Q: What does r2SCAN + T-matrix and Boltzmann transport give for N on Ge's site in zinc-blende GeSi (F-43m) (ordered model, neutral, 1 unpaired electron, N relaxed off the site, 1e20 defects/cm³) (remark: this method missed its lab check; leaves out scattering by the defect's spin or reorientation; the real, disordered material conducts heat much less well)?
A: The mean phonon-defect scattering rate at 0.5 THz (force-constant perturbation only) is 0.025 ns⁻¹, the mean phonon-defect scattering rate at 1 THz (force-constant perturbation only) is 0.46 ns⁻¹, the mean phonon-defect scattering rate at 1.5 THz (force-constant perturbation only) is 3.3 ns⁻¹, the mean phonon-defect scattering rate at 2 THz (force-constant perturbation only) is 21 ns⁻¹, the mean phonon-defect scattering rate at 3 THz (force-constant perturbation only) is 66 ns⁻¹ and the mean phonon-defect scattering rate at 4 THz (force-constant perturbation only) is 96 ns⁻¹.

Task: estimate the DFT (r2SCAN) result for an In atom (bonded to 4 O; to 5 O without the defect; 2.75 Å from the defect) at an O vacancy (charge +2; the missing O was bonded to 2 In, 1 Ga and 1 Zn; nearest metals Zn at 2.5 Å, In at 2.5 Å, Ga at 2.7 Å, In at 2.8 Å and Zn at 3.1 Å) in InGaZnO4 in the amorphous phase (remark: such values missed their lab check, which had only other elements; a learned potential made the glass).
Answer: indium-115 quadrupolar coupling C_Q -133 MHz and quadrupole asymmetry parameter η 0.63

Q: What does HSE06-D3(BJ)//r2SCAN+rVV10 give for the reaction [C4H7O2]* + Hf(NMe2)4 → NMe2* + [C4H7O2]Hf(NMe2)3 (Hf(NMe2)4 = tetrakis(dimethylamido)hafnium) at a full inhibitor layer of butanoic acid (bound by nPrCOOH + OH* → C4H7O2* + H2O; 3.4 per nm²), less one molecule per cell, on amorphous SiO2 with 4.1 OH per nm² (1.45 nm² cell) (remark: not checked against measurements; one patch of a glass that a learned potential made; the by-product is still bonded; the slab has a lower form)?
A: The relative energy of the intermediate still holding the byproduct (separated reactants = 0) is -0.23 eV.

Task: estimate the r2SCAN with HSE06 band edges result for the point defect Ce(Hf) in m-hafnium oxide (remark: less sure for a partly filled d or f shell; the host's gap may be too narrow; not checked against measurements).
Answer: (0/-) level relative to the valence band maximum 3.74 eV and (0/-) level's depth below the conduction band minimum 1.95 eV

Task: estimate the RPBE ΔSCF on r2SCAN+rVV10 geometries result for a surface Mo atom (bonded to O and 10 Mo, and to O of the adsorbate; 1.1 Å below the adsorbate-free surface's top heavy atom) beside intact adsorbed tBuCOOH on Mo(110), with half a layer of O in threefold hollows (2×1) (coverage 0.89 per nm²) (remark: its lab check passed, but had no case like this).
Answer: Mo 3d5/2 core-level binding energy (CLBE, Fermi-level reference, aligned to one measured peak) 228.15 eV and binding energy offset of the molybdenum 3d5/2 photoemission peak from the substrate's own peak 0.25 eV

Q: What does DFT (r2SCAN) give for wurtzite Ga0.75Sc0.25N doped with 16.7% Al on the cation sites (fully relaxed, single Ga28Sc12Al8N48 SQS) (remark: not checked against measurements)?
A: The piezoelectric coupling coefficient k_t^2 is 7.9 %.

Task: estimate the detailed balance with unit sticking on rev-vdW-DF2 result for adsorbed CH3C(CH2)CH3 on Ru(10-11) (remark: this method missed its lab check on binding energies).
Answer: lg(k_des/s⁻¹) at T = 200 °C 0.4, lg(k_des/s⁻¹) at T = 300 °C 3.4 and lg(k_des/s⁻¹) at T = 400 °C 5.4

Task: estimate the r2SCAN+rVV10 result for the reaction Si-H* + HfCp2Me2 → Si-Me* + HfH(C5H5)2Me (HfCp2Me2 = bis(cyclopentadienyl)dimethylhafnium) on Si(100)-(2×1), with one H on each dimer atom (1.18 nm² cell).
Answer: Si–C separation at the saddle point for the bond that forms 2.33 angstrom, Hf–H separation at the saddle point for the bond that forms 1.96 angstrom, Si–H separation at the saddle point for the bond that breaks 1.58 angstrom and lower bound on the imaginary frequency of the transition state 157 1/cm

Q: What does DFT (r2SCAN) give for Pd migration by the vacancy mechanism in MnP-type NiSi (Pnma) (path: the lowest for long-range travel, on Ni's site, paired with a vacancy of Ni) (remark: not checked against measurements)?
A: The migration barrier E_m is 2.59 eV.

Q: What does CCSD(T)//ωB97X-D3(BJ) give for the gas-phase insertion pathway from WOF4 + SiCl2 to WO(SiCl2F)F3 (remark: the same calculation in ωB97M-V missed its lab check on activation energies; its basis overbinds saddles with such heavy atoms, so the barrier is probably too low)?
A: The activation enthalpy at 298 K relative to the separated reactants on the singlet surface is -14.6 kJ mol⁻¹.

Q: What does HSE06-D3//r2SCAN+rVV10 give for SiMeCl3 adsorbed on β-Si3N4(0001) with 6.0 NH2 and 6.0 NH per nm² (non-dissociative adsorption, θ = 0.67 nm⁻²) (remark: not checked against measurements)?
A: The adsorbate binding energy E_b (more negative = stronger binding) is -0.52 eV.

Q: What does ωB97M(2)//PBE0-D3(BJ) give for the gas-phase reaction TaBr2 → TaBr + Br (remark: a ground state's spin is unsure; spin-orbit coupling is treated only roughly)?
A: The enthalpy of bond dissociation at 298 K is 468.6 kJ mol⁻¹.

Q: What does harmonic transition-state theory on optB88-vdW//rev-vdW-DF2 give for the reaction Cu(dmap)2* → Cu(CH3N(CH3)CH2CH(CH2)O)(dmap)* + H* on Al-terminated θ-CuAl2(001) precovered with 5.5 CH3 per nm² (1.83 nm² cell, dmap: 1-dimethylamino-2-propoxide) (remark: the same calculation in rev-vdW-DF2 missed its lab check on clean surfaces' barriers; the surface itself rearranges; the layer rearranges into a higher form than its reference, and a lower one may exist; may be too fast, as any rise to the separated fragments isn't counted)?
A: The decadic logarithm of the forward rate coefficient in s⁻¹ at 200 °C is -3.5, the decadic logarithm of the forward rate coefficient in s⁻¹ at 300 °C is -0.6, the decadic logarithm of the forward rate coefficient in s⁻¹ at 400 °C is 1.4 and the log10 of the reactive sticking coefficient at 300 °C, neglecting site blocking by the layer is 0.0.

Q: What does transition-state theory on rev-vdW-DF2//r2SCAN+rVV10 give for the reaction OH* + aniline → NHPh* + H2O on amorphous Ta2O5 with 4.7×10¹⁴ OH/cm² (10 Pa gas pressure, 1.27 nm² cell) (remark: this method missed its lab check on sticking probabilities; one patch of a glass that a learned potential made; the slab has a lower form)?
A: The log10 of the net rate per site in s⁻¹ at 150 °C, ignoring competing reactions is -2.0, the log10 of the net rate per site in s⁻¹ at 250 °C, ignoring competing reactions is -1.0, the log10 of the net rate per site in s⁻¹ at 350 °C, ignoring competing reactions is -1.0 and the log10 of the net rate per site in s⁻¹ at 450 °C, ignoring competing reactions is -1.0.

Q: What does harmonic transition-state theory on optB88-vdW//rev-vdW-DF2 give for cleavage of nitrogen from surface-bound CH3C(CH2)(CH3)N, with CH3C(CH2)CH3 and N both staying adsorbed, on Mo3Si(110) terminated by silicon (remark: the same calculation in rev-vdW-DF2 missed its lab check on barriers)?
A: The decadic logarithm of the forward rate coefficient in s⁻¹ at 200 °C is 3.6, the decadic logarithm of the forward rate coefficient in s⁻¹ at 300 °C is 5.5, the decadic logarithm of the forward rate coefficient in s⁻¹ at 400 °C is 6.8 and the log10 of the reverse rate coefficient in s⁻¹ per surface site at 300 °C, for unit coverages of the reacting species is 10.9.

Q: What does rev-vdW-DF2//r2SCAN+rVV10 give for the reaction [C4H4N]* + HfCl4 → Cl* + [C4H4N]HfCl3* at a full inhibitor layer of pyrrole (bound by pyrrole → C4H4N* + ½ H2; 4.0 per nm²) on bare Cu(111) (1.48 nm² cell) (remark: not checked against measurements; an unconfirmed saddle)?
A: The E_TS − E(separated reactants) is -0.66 eV and the activation energy from the adsorbed state is 0.25 eV.

Task: estimate the RPBE result for the point defect Os(Al) in tetragonal Os2Al3 (I4/mmm, no. 139) (Al (2a) site).
Answer: local magnetic moment of the Os defect atom, positive when parallel to the cell's total moment 1.13 μ_B